Computed values

Q: What does r2SCAN give for CaCuGe2O6 (C2/c) (remark: elastically unstable)?
A: The ρ is 4.79 g/cm3.

Q: What does r2SCAN+rVV10 shifted to the HSE06 gap give for Cd₂SbCl (I4̄2d, No. 122)?
A: The theoretical absorption onset energy minus bandgap is 0.25 eV, the threshold energy for direct absorption of 10 per micrometer is 2.44 eV, the α_direct at λ = 589 nm is 7.2 per μm and the ideal PCE at 0.5 μm absorber thickness (direct transitions only) is 25.3 %.

Task: estimate the r2SCAN result for V₁₂Pt₃Ga (Pmmm, No. 47).
Answer: 4p orbital population per Ga atom (occupied states) 2.8 and EF-referenced center of mass of the occupied Ga 4p partial DOS -3.07 eV

Task: estimate the r2SCAN result for Zr₅CN₄ (R3̄m, No. 166).
Answer: zz component of the C electric-field-gradient tensor in its principal axis system 0.29 ×10²¹ V/m² and carbon electric field gradient (EFG) asymmetry parameter 0.00

Task: estimate the r2SCAN+rVV10 result for K₂Cr₂TiTe₆ (C2/m, No. 12).
Answer: theoretical band gap with SOC 0.00 eV

Q: What does r2SCAN give for CaMg5Rh2 (Immm)?
A: The free-carrier plasma frequency is 4.37 eV, the vF,rms is 6.14 ×10⁵ m/s, the electrical resistivity times electron MFP is 17.3 ×10⁻¹⁶ Ω m², the minimum plasma frequency is 4.02 eV, the maximum plasma frequency is 4.61 eV and the product of bulk resistivity and mean free path (ρ0λ) along the optimal axis is 15.7 ×10⁻¹⁶ Ω m².

Q: What does r2SCAN give for ZrTa₁₄Nb (Cmmm, No. 65)?
A: The magnitude of the Nb quadrupole coupling constant is 20.9 MHz and the highest pure quadrupole resonance frequency of niobium is 3.35 MHz.

Q: What does r2SCAN give for PbRe₂O₆ (R3̄m, No. 166)?
A: The free-carrier plasma frequency is 2.91 eV, the vF,rms is 4.37 ×10⁵ m/s, the electrical resistivity times electron MFP is 29.0 ×10⁻¹⁶ Ω m², the minimum plasma frequency is 0.90 eV, the maximum plasma frequency is 4.88 eV and the product of bulk resistivity and mean free path (ρ0λ) along the optimal axis is 11.2 ×10⁻¹⁶ Ω m².